LiAgMoO4 (I-4), (100) surface, 10.1 Å film; DFT (PBEsol); surface formation energy 0.27 J/m^2
Ta2VMo3 (P4/mmm), (101) surface, 9.0 Å film; DFT (r2SCAN); average nearest-neighbour interatomic distance 2.616 angstrom; film thickness t from the outermost nuclear positions 7.691 angstrom; minimum nearest-neighbour distance 2.461 angstrom